Computed values

Crystal  Symmetry  Method  Optical absorption per unit volume of a small spherical particle in water between 400 and 700 nm [μm²/μm³]  Optical absorption per unit volume of a small spherical particle in water between 700 and 1350 nm [μm²/μm³]
AgYGe2  No. 123  r2SCAN  16  3.6
Pd9Ca3B2As  No. 164  r2SCAN  23  6.4